Computed values

| compound | symmetry | method | result |
|---|---|---|---|
| TiZn6Al | Cmmm | DFT-r2SCAN | ε′(633 nm) -2.9; dielectric loss factor ε″ at 633 nm wavelength 36 |
| Ga2Sr3Ge3 | Cmcm | DFT-r2SCAN | number of electrons in occupied 4s states per Ga atom 1.2; mean energy of the filled gallium 4s states measured from the Fermi level -6.92 eV; number of electrons in occupied 4p states per Ga atom 2.3; mean energy of the filled gallium 4p states measured from the Fermi level -3.74 eV; number of electrons in occupied 4s states per Ge atom 1.5; mean energy of the filled germanium 4s states measured from the Fermi level -8.25 eV |